* AcCm3N4 (Amm2, #38): r²SCAN volume 17.4 Å³/atom
* PbCuScSe2S (Cmcm, #63): r2SCAN shifted to the HSE06 gap with spin–orbit coupling calculated absorption edge offset above Eg 0.48 eV, direct optical absorption onset E_onset at 10 μm⁻¹ 2.36 eV, absorption coefficient at 589 nm from direct transitions 0.00 per μm, photovoltaic efficiency limit of a 0.5 μm film from direct optical transitions 13.8 %